{"compound": "PdPt3Ni4Si8", "space_group": "#6", "method": "PET-OMat-S (machine-learned potential)", "shear modulus (Hill average) [GPa]": 61.23, "Young's modulus (Hill average) [GPa]": 163.3, "Poisson's ratio (Hill average)": 0.333, "longitudinal speed of sound in a polycrystal [km/s]": 5.311, "transverse speed of sound in a polycrystal [km/s]": 2.656, "elastic Debye temperature [K]": 370.1}
{"compound": "lithium nickel orthosilicate (Li2NiSiO4)", "space_group": "#42", "method": "PET-OMat-S (machine-learned potential)", "remark": "doubtful", "shear modulus (Hill average) [GPa]": 48.08, "Young's modulus (Hill average) [GPa]": 124.0, "highest zone-centre vibration of the computed cell [cm⁻¹]": 893.3, "Poisson's ratio (Hill average)": 0.289, "longitudinal speed of sound in a polycrystal [km/s]": 7.014, "transverse speed of sound in a polycrystal [km/s]": 3.818}
{"compound": "Sn2Pb3CGe4", "space_group": "#160", "method": "PET-MAD-S 1.6 (machine-learned potential)", "shear modulus (Hill average) [GPa]": 22.93, "Young's modulus (Hill average) [GPa]": 60.15, "elastic constant C11 [GPa]": 85.14, "elastic constant C12 [GPa]": 37.80, "elastic constant C13 [GPa]": 34.02, "elastic constant C33 [GPa]": 97.50}
{"compound": "hexagonal zinc monoselenide", "method": "MACE-MPA-0+D3(BJ) (machine-learned potential)", "shear modulus (Hill average) [GPa]": 26.15, "Young's modulus (Hill average) [GPa]": 69.37, "elastic constant C11 [GPa]": 101.3, "elastic constant C12 [GPa]": 54.54, "elastic constant C13 [GPa]": 40.04, "elastic constant C33 [GPa]": 128.3, "observed": "ZnSe (F-43m): shear modulus = 29 GPa (polycrystal, 298 K), Young's modulus = 70 GPa (polycrystal, CVD)"}
{"compound": "BaHfSb2", "space_group": "I4/mmm", "method": "PET-OMat-S (machine-learned potential)", "shear modulus (Hill average) [GPa]": 18.25, "Young's modulus (Hill average) [GPa]": 47.50}
{"compound": "HfTaNb2C4", "space_group": "C2/m", "method": "MACE-MPA-0 (machine-learned potential)", "shear modulus (Hill average) [GPa]": 200.0, "Young's modulus (Hill average) [GPa]": 498.8, "Poisson's ratio (Hill average)": 0.247, "longitudinal speed of sound in a polycrystal [km/s]": 7.492, "transverse speed of sound in a polycrystal [km/s]": 4.341, "elastic Debye temperature [K]": 633.5}
{"compound": "Cs2AgScF6", "space_group": "#225", "system": "at the lattice parameters of Cs2AgGaF6", "method": "PBE", "shear modulus (Hill average) [GPa]": 17.58, "Young's modulus (Hill average) [GPa]": 47.74, "elastic constant C11 [GPa]": 84.38, "elastic constant C12 [GPa]": 41.70, "elastic constant C44 [GPa]": 15.44}
{"compound": "Al3PAs2", "space_group": "I-4m2", "system": "on the lattice of Ga3PAs2", "method": "SevenNet-l3i5 (machine-learned potential)", "shear modulus (Hill average) [GPa]": 34.57, "Young's modulus (Hill average) [GPa]": 89.32, "elastic constant C11 [GPa]": 125.2, "elastic constant C12 [GPa]": 32.51, "elastic constant C13 [GPa]": 56.35, "elastic constant C33 [GPa]": 102.9}
{"compound": "ScNbCl8", "space_group": "P2", "method": "PBE+D3(BJ)", "shear modulus (Hill average) [GPa]": 5.92, "Young's modulus (Hill average) [GPa]": 15.21}
{"compound": "Na2NiO2", "space_group": "#139", "method": "PET-OMat-S (machine-learned potential)", "remark": "not the ground state", "shear modulus (Hill average) [GPa]": 29.08, "Young's modulus (Hill average) [GPa]": 72.14, "elastic constant C11 [GPa]": 70.48, "elastic constant C12 [GPa]": 21.23, "elastic constant C13 [GPa]": 26.75, "elastic constant C33 [GPa]": 153.7}
{"compound": "KLaSn2O6", "space_group": "#123", "method": "SevenNet-l3i5 (machine-learned potential)", "shear modulus (Hill average) [GPa]": 81.37, "Young's modulus (Hill average) [GPa]": 206.0, "Poisson's ratio (Hill average)": 0.266, "longitudinal speed of sound in a polycrystal [km/s]": 6.447, "transverse speed of sound in a polycrystal [km/s]": 3.641, "elastic Debye temperature [K]": 502.2}
{"compound": "HfTiVN3", "space_group": "#156", "method": "PET-OMAD-S (machine-learned potential)", "shear modulus (Hill average) [GPa]": 140.3, "Young's modulus (Hill average) [GPa]": 356.8, "elastic constant C11 [GPa]": 427.1, "elastic constant C12 [GPa]": 146.7, "elastic constant C13 [GPa]": 201.5, "elastic constant C33 [GPa]": 395.2}
{"compound": "ordered InSb0.25P0.75", "space_group": "#215", "method": "PBEsol", "shear modulus (Hill average) [GPa]": 27.48, "Young's modulus (Hill average) [GPa]": 71.34, "elastic constant C11 [GPa]": 83.37, "elastic constant C12 [GPa]": 46.59, "elastic constant C44 [GPa]": 35.98, "Poisson's ratio (Hill average)": 0.298}
{"compound": "ordered NiGe0.5Si0.5", "space_group": "#26", "method": "SevenNet-0 (machine-learned potential)", "shear modulus (Hill average) [GPa]": 35.46, "Young's modulus (Hill average) [GPa]": 98.53}
{"compound": "KAlZr2O6", "space_group": "#225", "method": "MACE-MPA-0 (machine-learned potential)", "shear modulus (Hill average) [GPa]": 55.87, "Young's modulus (Hill average) [GPa]": 147.7, "energy relative to the Amm2 structure [meV/atom]": 571.5, "Poisson's ratio (Hill average)": 0.321, "longitudinal speed of sound in a polycrystal [km/s]": 7.378, "transverse speed of sound in a polycrystal [km/s]": 3.786}
{"compound": "ordered Hg0.5Zn0.5S", "space_group": "#156", "method": "PBE", "shear modulus (Hill average) [GPa]": 20.93, "Young's modulus (Hill average) [GPa]": 55.96, "elastic constant C11 [GPa]": 80.99, "elastic constant C12 [GPa]": 42.45, "elastic constant C13 [GPa]": 39.55, "elastic constant C33 [GPa]": 114.9}